Simulation summary

We ran transition-state theory on r2SCAN+rVV10 on the reaction [C8H17S]* + HfCl4 → Cl* + [C8H17S]HfCl3 at a full inhibitor layer of 1-octanethiol (bound by OctSH → C8H17S* + ½ H2; 6.1 per nm²) on bare Cu(111) (1.48 nm² cell, gas at 10 Pa) (remark: not checked against measurements; from a constrained structure, not a true saddle; with estimated vibrations) and found that its lg(A/s⁻¹) for the forward reaction of the adsorbed reactant, T = 250 °C is 12.7 and its base-10 logarithm of the unimolecular rate constant from the adsorbed state in s⁻¹ at 250 °C is -23.1.
We ran r2SCAN+rVV10 with HSE06 band edges on a Be_{W} center in 2H-tungsten diselenide (remark: a lower state may be missing; a further charge may be stable) and found that its lowest thermodynamically stable charge state is -2 e.